## Ge1 Ir1 Pt1(201) surface (Pnma, no. 62)
r2SCAN results
γ_surf: 1.76 J/m^2

## CrB-type tantalum monoboride(010) surface
PBE results
γ_surf: 3.80 J/m^2

## Ir1 La1 Si3(110) surface (I4mm, no. 107)
r2SCAN results
γ_surf: 1.40 J/m^2

## Hf4CS (Pnma), (001) surface
r2SCAN results
γ_surf: 1.80 J/m^2

## orthorhombic dicalcium silicide(001) surface (Pnma, no. 62)
r2SCAN results
γ_surf: 0.74 J/m^2

## Lu1 Rh1(110) surface (Pm-3m, no. 221)
r²SCAN+rVV10 results
γ_surf: 1.88 J/m^2

## Cs1 Se3 Y1 Zn1(010) surface (Cmcm, no. 63)
r²SCAN+rVV10 results
γ_surf: 0.38 J/m^2

## N1 O1 W1(011) surface (P2₁/c, no. 14)
r2SCAN results
γ_surf: 0.98 J/m^2